1. SnGeIn4Se8 (space group R3m): AM05 electronic density of states near the Fermi level (within about 0.4 eV) 0.264 states/eV per atom